Calculated properties

1. amorphous Ga-Zn mixed oxide with a molar Ga-to-Zn ratio of 1:1, Ga atom (with a share of the trapped electrons; neighbours O at 1.87, 1.93 and 1.95 Å; nearest metal Ga at 2.49 Å; 1.63 Å from the defect) at an O vacancy (charge 0; the missing O was bonded to 2 Ga and 2 Zn; nearest metals Ga at 1.2 Å, Ga at 1.6 Å, Zn at 2.4 Å, Zn at 2.4 Å and Zn at 3.4 Å): DFT (r2SCAN) (remark: a learned potential made the glass) defect-induced increase in the s-electron population of the atom's sphere 0.09
2. aluminum nitride, silicon–vacancy complex (Si<sub>Al</sub>–Vac<sub>Al</sub>), charge +1, spin 3/2, about C1 symmetry, nucleus: Al with 4 N at 1.87 to 1.89 Å, 4.64 Å from the atom with the most spin: hybrid DFT (HSE06) (remark: the ground state is unsure; the isotropic part lacks core polarization) principal ²⁷Al hyperfine coupling of smallest magnitude -8.83 MHz, principal ²⁷Al hyperfine coupling of second-largest magnitude -9.60 MHz, largest-magnitude principal value of the ²⁷Al hyperfine tensor -9.94 MHz
3. amorphous In-Ga oxide (In:Ga = 3:1), O atom (bonded to 4 In; 3.62 Å from the defect) at interstitial H (charge -1; as a hydroxyl; nearest metals In at 2.6 Å, In at 2.6 Å, In at 2.7 Å, In at 2.7 Å and In at 3.1 Å): HSE06 on r2SCAN geometries (remark: such values missed their lab check; a learned potential made the glass; metals trap two of the electrons, and in HSE06 such forms are almost never as stable as charge +1; includes a lasting rearrangement of the glass) ¹⁷O quadrupole coupling constant (C_Q) 2.09 MHz
4. amorphous In-Zn mixed oxide with a molar In-to-Zn ratio of 1:3, O atom (bonded to 1 In and 3 Zn at 1.91 to 2.13 Å), pristine structure from quench run 7: HSE06 on r2SCAN geometries (remark: such values missed their lab check; a learned potential made the glass; the sign means little, as η is near 1) ¹⁷O quadrupole coupling constant (C_Q) 2.05 MHz
5. adsorbed Al(CH<sub>2</sub>CHCH<sub>2</sub>)(CH<sub>3</sub>) on Al-terminated Ni<sub>2</sub>Al<sub>3</sub>(10-11): r2SCAN+rVV10//rev-vdW-DF2 (remark: the same calculation in rev-vdW-DF2 missed its lab check) E<sub>form</sub> (ref. Al(s), CH<sub>4</sub>(g), H<sub>2</sub>(g)) 2.50 eV
6. (110) face of zinc-blende ZnS covered with one H<sub>2</sub>S per outermost zinc atom, with one in three molecules dissociated into SH and H, band of the wag of SH2 bonded to Zn (mixed with the rock of SH2 bonded to Zn; the higher in wavenumber of 2 such; 2 modes per cell) at the reacting site before the step S-H* + MoO2Cl2 → S-MoO2Cl* + HCl, 1.2 nm² per periodic cell: DFT (PBEsol) (remark: not checked against measurements; rough, from few k-points) infrared intensity per cell, sum of the two in-plane polarizations 31 km/mol
7. β-Ga<sub>2</sub>O<sub>3</sub>(-201) slab in vacuum (6 cation layers, bulk space group C2/m), 2 added peroxo O on every face per 45 Å² cell, 2×1 surface cell, indices w.r.t. the 12.2 × 3.0 × 5.8 Å cell: r2SCAN+rVV10 (remark: not checked against measurements; the k-mesh can miss a band edge) electron affinity from the bulk CBM, averaged over both surfaces 6.83 eV
8. S added to a Ga dangling bond backed by two As and one O, near the interface between Al<sub>2</sub>O<sub>3</sub> and the cation-terminated (001) face of In<sub>0.5</sub>Ga<sub>0.5</sub>As, 0.4 Å deep in In<sub>0.5</sub>Ga<sub>0.5</sub>As, from interface 1 at its cation-terminated top (001) face bordering Al<sub>2</sub>O<sub>3</sub>: hybrid DFT (HSE06) (remark: one site in one model; the passivant also bonds to other atoms) net spin moment of the cell at charge 0 1 Bohr magnetons, closest-neighbor bond length of the S atom, to Ga, charge state 0 2.250 Å, Q(S) from IAO analysis, charge state 0 -0.31 e, largest Hirshfeld-projected spin on any one atom, an S atom, charge state 0 0.39 Bohr magnetons
9. amorphous In-Ga-Zn oxide (In:Ga:Zn = 1:1:4), metal atom (of those within 4 Å) whose 1s level changes most at interstitial H (charge +1): LAK ΔSCF on r2SCAN geometries (remark: not checked against measurements; a learned potential made the glass; without the cell's charged background, about 0.2 eV higher per unit of positive charge; most sites include a lasting rearrangement of the glass) average In 3d binding energy shift for 5 sites occupied by In, with respect to the In average in the defect-free film 0.42 eV, In 3d XPS binding-energy shift from the element's average in the defect-free film (lowest of 5 sites occupied by In) 0.11 eV, highest indium 3d binding-energy shift among the 5 sites occupied by indium, with that element's mean in the defect-free film taken as zero 0.77 eV
10. (110)-oriented α-PdCl<sub>2</sub>, reaction Pd* + 2 Cl* + CH3CN(g) → Pd vacancy + PdCl2(CH3CN)(g) at a top Pd atom (originally bonded to 4 Cl), 1.55 nm² slab cell: RPBE//r2SCAN+rVV10 (remark: not checked against measurements) overall energy of reaction per atom etched 1.35 eV
11. bare (100) face of MgO, N atom (bonded to 2 C and Hf, and to Mg of the surface; one of 3 alike) of intact adsorbed Hf(NEtMe)4, adsorption density 0.71 nm⁻²: r2SCAN ΔSCF on r2SCAN+rVV10 geometries (remark: not checked against measurements) N 1s core-level shift relative to N bonded to 2 C and one Hf in gas-phase Hf(NEtMe)4 -0.45 eV, initial-state term ΔE<sub>init</sub> of the N 1s binding-energy shift from N with 2 C and one Hf as nearest neighbours in Hf(NEtMe)4 vapour 0.34 eV, screening contribution to the N 1s binding energy shift with respect to N bound to 2 C and Hf in gaseous TEMAH -0.79 eV
12. gallium arsenide, sulfur–silicon complex (S<sub>As</sub>–Si<sub>Ga</sub>), charge 0, C3v symmetry, atom: the defect's Si, with 3 As as neighbours: DFT (r2SCAN) single-atom spring constant k<sub>max</sub> along the stiffest direction with all other atoms clamped 8.15 eV/Å², on-site force constant along the intermediate principal axis (all other atoms fixed) 8.04 eV/Å², on-site force constant along the softest direction (all other atoms fixed) 6.81 eV/Å²
13. bare In0.5Ga0.5As(110), C atom (in CH3; bonded to 3 H, and to Ga of the surface) of reacted GaMe3 (split into C2H6Ga (on As) and CH3 (on Ga)), coverage 0.69 per nm²: r2SCAN ΔSCF on r2SCAN+rVV10 geometries (remark: not checked against measurements; the alloy is an ordered stand-in; other products may be lower) C 1s core-level shift relative to C bonded to 3 H and Ga in gas-phase GaMe3 -1.64 eV, initial-state effect on the C 1s BE shift relative to the C atom bonded to 3 H and Ga in GaMe3 vapor 0.41 eV, screening contribution to the C 1s CLS relative to gas-phase trimethylgallium (C bonded to 3 H and Ga) -2.05 eV
14. bare θ-TaN(0001), ending in Ta, C atom (in C4H12NSi; bonded to 3 H and Si, and to Ta of the surface) of reacted SiMe3(NMe2) (split into C4H12NSi (on Ta), CH2 (on Ta) and H (on Ta)), coverage 1.12 per nm²: r2SCAN on r2SCAN+rVV10 geometries (remark: the surface is metastable, as it has a lower form; other products may be lower) initial-state Bader charge of C (no core hole) -0.79 e, q<sub>Bader</sub>(C) with the core hole (hole charge included) -1.44 e, adsorbate Bader electron gain in the core-hole state (overstates charge transfer) 0.64
15. low-density amorphous InGaZnO<sub>4</sub> (5.53 g/cm³), O atom (neighbours Ga at 1.80 Å (which has 4 O), In at 2.13 Å (5 O), In at 2.20 Å (5 O); 2.74 Å from the defect) at an O vacancy (charge 0; the missing O was bonded to 2 In and 2 Ga; nearest metals Ga at 1.8 Å, In at 1.9 Å, Ga at 2.4 Å, In at 2.6 Å and Ga at 3.4 Å), broadening of 1 eV, energy axis shifted so the ZnO peak matches experiment: LAK with a full core hole on r2SCAN geometries (remark: such values missed their lab check; a learned potential made the glass) oxygen K-edge XAS onset (0.25 Mb cross-section threshold) 531.96 eV, centre of gravity of the oxygen K-edge X-ray absorption spectrum over 528–548 eV 538.22 eV, position of the 1st of 3 absorption peaks at the O K edge 533.1 eV, position of the 2nd of 3 oxygen K-edge absorption peaks 535.7 eV, O K-edge photoabsorption peak location (no. 3 of 3) 543.9 eV
16. fluorine-passivated Si(100)-2×1 surface with a single F on every dimer atom, C atom (in C8H24N4Ta; bonded to 3 H and N; one of 8 alike) of reacted Ta(NMe2)5 (split into C8H24FN4Ta (with F from the slab, with no bond to the surface) and C2H6N (on Si)), adsorption density 0.85 nm⁻²: r2SCAN on r2SCAN+rVV10 geometries (remark: other products may be lower) initial-state Bader charge of C (no core hole) 0.36 e, q<sub>Bader</sub>(C) with the core hole (hole charge included) -0.74 e, adsorbate Bader electron gain in the core-hole state (overstates charge transfer) 0.11, peak-to-peak variation of the initial-state carbon 1s shift among like atoms 0.56 eV
17. gaseous IrOCl(CO)2: PW6B95-D3(BJ)//ωB97X-D3(BJ) (remark: a ground state's spin is unsure; strong spin-orbit coupling is left out) singlet–triplet energy difference (singlet minus triplet) 11.7 kJ mol⁻¹
18. amorphous Ga-Zn mixed oxide with a molar Ga-to-Zn ratio of 2:1, O atom (neighbours Ga at 1.83 Å (which has 4 O), Ga at 1.89 Å (4 O), Ga at 1.91 Å (5 O)), defect-free quenched configuration #7, spectral broadening 1 eV, measured ZnO peak used as the energy calibration standard: r2SCAN with a full core hole (remark: not checked against measurements; a learned potential made the glass) σ<sub>peak</sub> (O K-edge absorption, 1st of 2 peaks) 1.32 Mb, cross section at the 2nd of 2 maxima in the O K-edge NEXAFS 0.77 Mb
19. cubic yttrium oxide, titanium substituting for yttrium, 6-fold O-coordinated Y site, mean distance 2.28 Å, total magnetic moment 1 μB for q = 0 and 2 μB for q = -1: hybrid DFT (HSE06) (remark: the host also self-traps holes; such energies were too low in their lab check) vertical transition energy for radiative hole capture, initial charge state -1 3.97 eV
20. hafnium silicate (I4<sub>1</sub>/amd, tetragonal), fluorine–vacancy complex (F<sub>O</sub>–Vac<sub>Hf</sub>), charge 0, spin 1/2, about C1 symmetry, nucleus: Hf with 8 O at 2.11 to 2.27 Å, 4.59 Å from the atom with the most spin: r2SCAN on HSE06 geometries (remark: this charge is never the stable one; the isotropic part lacks core polarization) A<sub>iso</sub>(¹⁷⁷Hf) -1.51 MHz, ¹⁷⁷Hf dipolar HFC A<sub>dip</sub> (A∥ = A<sub>iso</sub> + 2A_dip) -0.06 MHz
21. amorphous In-Ga-Zn-O (In:Ga:Zn = 1:3:6), Ga atom (neighbours O at 1.83, 1.85 and 1.92 Å; H at 1.58 Å; nearest metal Ga at 2.94 Å; 1.58 Å from the defect) at an O vacancy holding one H (charge -1; as H on metal; the missing O was bonded to 1 Ga and 3 Zn; nearest metals Ga at 1.8 Å, Zn at 2.0 Å, Zn at 2.0 Å, Zn at 2.6 Å and In at 3.3 Å): r2SCAN ΔSCF (remark: not checked against measurements; a learned potential made the glass; it may ionize in a larger cell; metals trap two of the electrons, and in HSE06 such forms are almost never as stable as charge +1; without the cell's charged background, about 0.2 eV higher per unit of positive charge) Ga 2p BE shift vs. mean Ga BE of the defect-free film 0.05 eV
22. silicon on the aluminum site near the interface of a-Al<sub>2</sub>O<sub>3</sub> on a-SiO<sub>2</sub>, site in the amorphous Al<sub>2</sub>O<sub>3</sub> film, 1.7 Å off interface 2, CN = 4 (O): hybrid DFT (HSE06) (remark: one site in one model; includes a wider rearrangement of the stack; not converged with the cell's size; an unsure charge correction; this method missed its lab check) defect effective U parameter centered on charge state 0 -1.60 eV
23. WC (P-6m2), interstitial Au: RPBE on r2SCAN geometries (remark: not checked against measurements; it pushes an atom of C off its site) solution energy of Au relative to bulk Au 13.16 eV
24. Nb at the coincidence interface of Ru(0001) with bcc Ta(110), substituting on the most compressed Ru site, one solute atom per 0.76 nm², matched at 6:5 surface cells, rotated by 19.5°, Ta strained by 0.2% and -1.8%: DFT (r2SCAN) (remark: not checked against measurements; an idealized interface, with no sites tried inside the Ta) impurity segregation energy with respect to the substitutional position in bulk Ru (negative = attractive) 0.01 eV